DFT results

Calculations on a (001) slab of As2 Mn6 Te3 [#67] with r2SCAN+rVV10 yield a surface energy of 0.41 J/m².
Calculations on Ba2Sr6Ti5Re3O24 [Cmm2] with r2SCAN+U yield a volume of 12.4 Å³ per atom.
Calculations on Co2IrO4 (cobalt iridium oxide) [#31] with r2SCAN+U yield a density of 7.87 g/cm³, an energy above competing phases of 33 meV/atom and a states at Fermi level of 0.22 per eV per atom.
Calculations on CrWO4 (chromium tungsten oxide) [#65] with r2SCAN+U yield a lead of parallel spins over the best other order of 3 meV per magnetic atom.